PBE run on monoclinic ordered Hf₀.₅Ti₀.₅VO₄ in Pm, #6 finished: enthalpy of formation = -2.8 eV atom⁻¹
PBEsol run on TaNb3P4 in C2 finished: enthalpy of formation = -1.1 eV atom⁻¹
PBE+D3(BJ) run on MgCdCl2Br2 in Cm, sheet, 1 layer finished: enthalpy of formation = -1.5 eV atom⁻¹
PET-OMAD-S (machine-learned potential) run on rocksalt PbSe in Fm-3m, #225 finished: enthalpy of formation = -0.5 eV atom⁻¹; vs expt.: formation enthalpy -103.2 kJ/mol (clausthalite, 298 K)
MACE-MPA-0 (machine-learned potential) run on Ta3Hf2C5 in Cm finished: enthalpy of formation = -0.3 eV atom⁻¹
PBEsol run on ThCr2Si2-type BaRh2As2 in I4/mmm finished: enthalpy of formation = -0.8 eV atom⁻¹
PET-OMat-S (machine-learned potential) run on orthorhombic V₃AsP₂ in Cmcm, #63 finished: enthalpy of formation = -0.7 eV atom⁻¹
MACE-MPA-0 (machine-learned potential) run on HgZnTe2 in R3m finished: enthalpy of formation = -0.3 eV atom⁻¹
PBEsol run on orthorhombic ordered Zr₀.₅Ti₀.₅Si in Pmn2₁, #31 finished: enthalpy of formation = -0.9 eV atom⁻¹
r2SCAN run on orthorhombic ordered BaSn₀.₅Ge₂.₅ in Amm2, #38 (remark: doubtful: it includes the strain energy of another functional's geometry) finished: enthalpy of formation = -0.3 eV atom⁻¹
PET-OMAD-S (machine-learned potential) run on HfTiN2 in Pmmn finished: enthalpy of formation = -1.9 eV atom⁻¹
PET-OMat-S (machine-learned potential) run on monoclinic ordered PtSi₀.₂₅Ge₀.₇₅ in Pm, #6 finished: enthalpy of formation = -0.5 eV atom⁻¹
PBE run on TiVSi4 in F222 (remark: doubtful: it includes the strain energy of another functional's geometry) finished: enthalpy of formation = -0.5 eV atom⁻¹
PET-OMAD-S (machine-learned potential) run on Sn3SeTe2 in P-3m1 finished: enthalpy of formation = -0.3 eV atom⁻¹
PBEsol run on trigonal ordered Hg₀.₅Zn₀.₅Se₀.₅Te₀.₅ in P3m1, #156 finished: enthalpy of formation = -0.3 eV atom⁻¹
r²SCAN+D3(BJ) run on orthorhombic ordered Ga₀.₂Al₀.₈Sb in Imm2, #44 (remark: doubtful: it includes the strain energy of another functional's geometry) finished: enthalpy of formation = -0.2 eV atom⁻¹
PET-OMat-S (machine-learned potential) run on monoclinic Pt₂Ni₃ in C2/m, #12 finished: enthalpy of formation = -0.1 eV atom⁻¹
PBEsol run on CuPt-ordered GaP₀.₅As₀.₅ finished: enthalpy of formation = -0.4 eV atom⁻¹
PBE+D2 run on monoclinic Li₄H₈O₄BrCl₃ in Pm, #6 (remark: doubtful: it includes the strain energy of another functional's geometry) finished: enthalpy of formation = -1.5 eV atom⁻¹
PBE run on diaspore (HAlO₂) in Pnma, #62 (remark: doubtful: it includes the strain energy of another functional's geometry) finished: enthalpy of formation = -2.3 eV atom⁻¹; vs expt.: formation enthalpy -2000 kJ/mol for Al2O3(H2O) (diaspore, 298 K)
PBEsol run on rhombohedral Ce₂NAs in R-3m, #166 finished: enthalpy of formation = -1.3 eV atom⁻¹
r2SCAN run on Ti2SeS in Imm2 (remark: doubtful: it includes the strain energy of another functional's geometry) finished: enthalpy of formation = -1.5 eV atom⁻¹
PET-OMAD-S (machine-learned potential) run on tetragonal ScAg₂ in I4/mmm, #139 finished: enthalpy of formation = -0.3 eV atom⁻¹
PBEsol run on wurtzite AlP finished: enthalpy of formation = -0.6 eV atom⁻¹; vs expt.: AlP (F-43m): formation enthalpy -39.8 kcal/mol (298 K)